## amorphous HfO2 with 6.7 OH per nm², band of the antisymmetric Hf-O stretch of OH bonded to two Hf (one mode per cell) at the reacting site after the step O-H* + HfCl4 → O-HfCl3* + HCl, 1.2 nm² cell
DFT-PBEsol results
remark: one small patch, and a learned potential made the glass; the product may have lower forms
average interatomic distance in the bonds that stretch: 2.117 Å

## otherwise H-covered Si(001)-2×1, band of the antisymmetric Si-C stretch of C bonded to four Si (mixed with the rock of SiH3 bonded to C; the lower in wavenumber of 2 such; 2 modes per cell) at the reacting site after the step Si2H6(g) → SiH3* + SiH3* (at the two atoms of one dimer (bare Si and bare C)), 2.4 nm² cell
DFT-PBEsol results
remark: the product may have lower forms
average interatomic distance in the bonds that stretch: 1.969 Å

## β-Si3N4(0001) with 6.0 NH2 and 6.0 NH per nm², band of the symmetric N-H stretch of weakly hydrogen-bonded NH2 bonded to Si (5 modes per cell) at the reacting site before the step Ru(dmbd)(CO)3 → Ru(dmbd)(CO)2* + CO (dmbd = 2,3-dimethylbutadiene), 1.5 nm² cell
rev-vdW-DF2 results
average interatomic distance in the bonds that stretch: 1.021 Å

## clean Mo(110), band of the antisymmetric Mo-O stretch of O bonded to C and three Mo (mixed with the skeletal bend at Mo bonded to 10 Mo and O; one mode per cell) at the reacting site before the step OMe* + H* → MeOH (earlier: MeOH dissociates at a bond to H), slab model with a cell area of 1.1 nm²
r²SCAN+rVV10 results
average interatomic distance in the bonds that stretch: 2.205 Å
bond-projected interatomic force constant in Cartesian coordinates: 4.4 eV/Å²
weight of the assigned motion in the band: 63 %

## α-cristobalite SiO2(101) slab bearing 4.9 NH2 per square nanometer of surface, band of the symmetric N-H stretch of NH2 bonded to Si (2 modes per cell) at the reacting site after the step N-H* + HfCl4 → N-HfCl3* + HCl, slab model with a cell area of 1.6 nm²
r²SCAN+rVV10 results
remark: one of several forms of this termination; the product may have lower forms
average interatomic distance in the bonds that stretch: 1.014 Å
bond-projected interatomic force constant in Cartesian coordinates: 41.0 eV/Å²

## bare Ir(111), band of the symmetric Ir-O stretch of OH bonded to two Ir (one mode per cell) at the reacting site before the step OH* → O* + H* (earlier: OH is adsorbed alone), 1.0 nm² cell
rev-vdW-DF2 results
average interatomic distance in the bonds that stretch: 2.157 Å

## (10-10) surface of AlN with one NH2 group bonded to each outermost aluminum and one hydrogen atom to each outermost nitrogen, band of the Al-N stretch of NH2 bonded to Al and Hf (one mode per cell) at the reacting site before the step N-H* + N-Hf(NH2)3* → (N)2Hf(NH2)2* + NH3 (earlier: HfCl4 binds at N-H and loses Cl as HCl, then NH3 replaces the grafted group's Cl with NH2, releasing HCl (three times)), slab model with a cell area of 0.9 nm²
r²SCAN+rVV10 results
average interatomic distance in the bonds that stretch: 1.874 Å
bond-projected interatomic force constant in Cartesian coordinates: 11.8 eV/Å²
weight of the assigned motion in the band: 61 %

## (2×2)-O/Ru(0001), 0.25 ML in hcp hollow sites, band of the C-H stretch of CH3 bonded to C (the higher in wavenumber of 2 such; one mode per cell) at the reacting site after the step ZnEt2 → ZnEt* + Et*, slab model with a cell area of 1.0 nm²
rev-vdW-DF2 results
remark: the product may have lower forms
average interatomic distance in the bonds that stretch: 1.106 Å

## clean Co(0001), band of the symmetric Co-F stretch of F bonded to three Co (one mode per cell) at the reacting site after the step MoF6 → MoF5* + F*, slab model with a cell area of 0.8 nm²
r²SCAN+rVV10 results
remark: the product may have lower forms
average interatomic distance in the bonds that stretch: 2.018 Å
bond-projected interatomic force constant in Cartesian coordinates: 5.0 eV/Å²

## (0001)-oriented α-Al2O3 with a hydroxylated surface (15.3 bridging OH sites/nm²), band of the O-H stretch of hydrogen-bonded OH bonded to two Al (one mode per cell) at the reacting site after the step O-H* + HfCl4 → O-HfCl3* + HCl, slab model with a cell area of 1.4 nm²
rev-vdW-DF2 results
remark: the product may have lower forms
average interatomic distance in the bonds that stretch: 0.976 Å

## H/diamond(111) (one H on each outermost C), band of the C-H stretch of CH bonded to three C (the lower in wavenumber of 2 such; one mode per cell) at the reacting site after the step C-H* + Hf(NMe2)4 → C-Hf(NMe2)3* + HNMe2, slab model with a cell area of 0.9 nm²
DFT-PBEsol results
remark: the product may have lower forms
average interatomic distance in the bonds that stretch: 1.123 Å

## clean Rh(111), band of the C-O stretch of CO bonded to three Rh (one mode per cell) at the reacting site after the step Ni(CO)4 → Ni(CO)3* + CO*, slab model with a cell area of 1.0 nm²
rev-vdW-DF2 results
remark: the product may have lower forms
average interatomic distance in the bonds that stretch: 1.193 Å

## Si0.5Ge0.5(100) with OH on the Si atom and H on the Ge atom of every dimer, alternating sides along the row, band of the Si-O stretch of OH bonded to Si (mixed with the bend of OH bonded to Si; motion of the slab's own bonds; one mode per cell) at the reacting site after the step O-H* + Hf(NMe2)4 → O-Hf(NMe2)3* + HNMe2, slab model with a cell area of 1.2 nm²
r²SCAN+rVV10 results
remark: one random arrangement of the alloy; the product may have lower forms
average interatomic distance in the bonds that stretch: 1.662 Å
bond-projected interatomic force constant in Cartesian coordinates: 23.9 eV/Å²
weight of the assigned motion in the band: 62 %

## hydroxylated bixbyite Y2O3(111) surface with 3.1 bridging OH/nm², band of the Mo-Cl stretch of Cl bonded to Mo (mixed with the skeletal bend at Mo bonded to Cl and three O; one mode per cell) at the reacting site after the step O-H* + MoO2Cl2 → O-MoO2Cl* + HCl, slab model with a cell area of 1.9 nm²
DFT-PBEsol results
remark: the product may have lower forms
average interatomic distance in the bonds that stretch: 2.260 Å

## clean InP(110), band of the In-Cl stretch of Cl bonded to In (one mode per cell) at the reacting site after the step MoO2Cl2 → MoO2Cl* + Cl*, slab model with a cell area of 1.5 nm²
rev-vdW-DF2 results
remark: the product may have lower forms
average interatomic distance in the bonds that stretch: 2.398 Å

## H–Ge(111) (one Ge–H bond per surface Ge), band of the antisymmetric Mo-O stretch of O bonded to Mo (one mode per cell) at the reacting site after the step Ge-H* + MoO2Cl2 → Ge-MoO2Cl* + HCl, slab model with a cell area of 1.2 nm²
DFT-PBEsol results
remark: the product may have lower forms
average interatomic distance in the bonds that stretch: 1.691 Å

## bare Al(111), band of the symmetric C-H stretch of CH3 bonded to Si (3 modes per cell) at the reacting site after the step SiMe3(NMe2) → SiMe3* + NMe2*, 1.1 nm² cell
rev-vdW-DF2 results
remark: the product may have lower forms
average interatomic distance in the bonds that stretch: 1.105 Å